Simulation summary

HSE06 predicts that IrAl8 (I4/mmm) (at 20 GPa) has a volume of 13.5 A^3/atom.
HSE06 predicts that K4AuCuAsP (Cm, no. 8) (at 1 GPa) has a volume of 27.2 A^3/atom.
r2SCAN gives Fe5MnPt6 (Immm, no. 71) (remark: not the ground state) a volume of 14.1 A^3/atom.
SevenNet-l3i5 (machine-learned potential) predicts that Ru2RhNi2Co5 (R-3m) has a volume of 11.8 A^3/atom.
HISS predicts that In7Pb5 (Pmm2, no. 25) has a volume of 28.4 A^3/atom.
r2SCAN+D3(BJ) predicts that C14H10P2 (P21/c, no. 14) has a volume of 11.0 A^3/atom.
SCAN+rVV10 predicts that Hf3Sn2Se7Te3 (P3m1, no. 156) has a volume of 27.4 A^3/atom.
LDA predicts that Hf4Pt3Au (Pm, no. 6) has a volume of 18.2 A^3/atom.
r2SCAN+D3(BJ) gives V2MoTe6 (C2/m, no. 12) (+0.75% uniaxial strain along [100]) a volume of 25.1 A^3/atom.
r2SCAN gives Ba2PtF6 (I4/mmm, no. 139) a volume of 16.0 A^3/atom.
PBEsol predicts that RbPbCl3 (R-3) (+0.8% biaxial strain in the (11-20) plane) has a volume of 35.6 A^3/atom.
PET-OMat-S (machine-learned potential) gives Mn4Co3Ni (Amm2) a volume of 10.6 A^3/atom.
PBEsol predicts that BaCaSn2O6 (P4/mmm, no. 123) has a volume of 13.5 A^3/atom.
r2SCAN gives Sn3CuAg2 (R-3c, no. 167) a volume of 21.7 A^3/atom.
HSE06 predicts that YTi3N4 (P63/mmc, no. 194) has a volume of 10.3 A^3/atom.
rev-vdW-DF2 predicts that MgCu5O6 (P4mm, no. 99) (at 3 GPa) has a volume of 11.2 A^3/atom.
r2SCAN gives W2RuCo5 (Amm2, no. 38) a volume of 11.8 A^3/atom.
PET-MAD-S 1.6 (machine-learned potential) gives Cu2ZnSnS3Se (Cc) (+2% biaxial strain in the (001) plane) a volume of 21.2 A^3/atom.
MACE-MPA-0 (machine-learned potential) gives Mo4Rh8Co3Ir (Cm, no. 8) a volume of 13.8 A^3/atom.
PBEsol gives Ti2Co8Zn3InGa2 (I4/mmm, no. 139) a volume of 11.9 A^3/atom.
TM predicts that PbZnOTe (P63mc, no. 186) (remark: doubtful: the cell isn't fully relaxed) has a volume of 22.8 A^3/atom.
PBEsol predicts that CsCl-type rhodium aluminide (-1.5% biaxial strain in the (001) plane) has a volume of 13.1 A^3/atom.
PBEsol gives Al3NbMo4 (P4/mmm, no. 123) a volume of 15.5 A^3/atom.
HISS predicts that Sr3PbH2 (Cmcm, no. 63) has a volume of 27.5 A^3/atom.
PBEsol predicts that Mo5Ni4 (I4/mmm, no. 139) (-2% uniaxial strain along [110]) has a volume of 13.0 A^3/atom.
rev-vdW-DF2 predicts that Nb2Sn3SSe9 (P3m1, no. 156) has a volume of 24.0 A^3/atom.
PET-OMAD-S (machine-learned potential) predicts that Hg3SnSe2Te2 (P4/mmm, no. 123) has a volume of 25.8 A^3/atom.
PBEsol gives Y4GeBiSe2 (Imma) a volume of 25.4 A^3/atom.
PBEsol gives B2PAs (I-42d, no. 122) a volume of 12.5 A^3/atom.
LDA predicts that TlSb2 (P6/mmm) has a volume of 27.5 A^3/atom.
PET-OMAD-S (machine-learned potential) gives Mg3Zn2STe4 (R3m, no. 160) a volume of 29.0 A^3/atom.
SevenNet-0 (machine-learned potential) predicts that TiAlO3 (R-3) has a volume of 9.7 A^3/atom.